DFT results

formula	space group	case	method	remark	result
SnGe2Si3N8	R-3m, rhombohedral	-	LDA	-	formation energy -0.73 eV per atom
cubic TiAl3	-	shear strain of +4.5% between the [110] and [001] directions	r2SCAN	-	lowest optical-branch frequency at the BZ center (negative for an imaginary mode) 263.9 cm^-1
Li3YSc2S3Te3	P31m, trigonal	+1.6% (10-10) biaxial strain	HISS	-	lowest optical-branch frequency at the BZ center (negative for an imaginary mode) 71.75 cm^-1
GaBrI2	P-1, triclinic	at 2 gigapascals	HSE06+D3	-	calculated Eg^dir 2.943 eV
ScPt2Ga	P4/mmm, tetragonal	-	HSE06	-	near-Fermi-level density of states (DOS, window half-width ≈ 0.2 eV) 0.272 states/eV per atom; average vF 8.388 10⁵ m/s; G_VRH 57.12 GPa; isotropic Young's modulus in the Voigt–Reuss–Hill (VRH) scheme 153.8 GPa; c11 216.0 GPa; c12 164.7 GPa
TiPtSi	F-43m, cubic	+2% (110) biaxial strain	LDA	-	calculated Eg^dir 1.362 eV
GeSi2	I41/amd, tetragonal	-	HSE12s	-	calculated Eg^dir 1.027 eV
Al2STeSe	Cc, monoclinic	-	HSE06	doubtful: it includes the strain energy of another functional's geometry	mixing enthalpy with respect to Imm2 Al2SSe2 and Imm2 Al2STe2 9.659 meV per atom
Cd2SnS2Te	P3m1	-	LDA	-	volume per atom 22.4 Å3/atom
TlAgTe	P-6m2, hexagonal	-	r2SCAN	-	mass per unit volume 7.864 g/cm3; ⟨dNN⟩ 3.040 Å; lattice constant a 4.757 Å; unit-cell parameter c 4.739 Å; mean bond length between the Tl site and its 12 nearest neighbours 3.627 Å
La6LuScO2	Fm-3m, cubic	+1% (001) biaxial strain	r2SCAN	-	mass per unit volume 6.538 g/cm3; ⟨dNN⟩ 2.788 Å; shortest center-to-vertex distance in the Lu coordination polyhedron 3.642 Å; longest center-to-vertex distance in the Lu coordination polyhedron 3.675 Å; lattice strain Δd/d0 of the (001) planes -0.867 %
LiAgGeO3	P212121, orthorhombic	-	SevenNet-0 (machine-learned potential)	-	bulk modulus B 62 GPa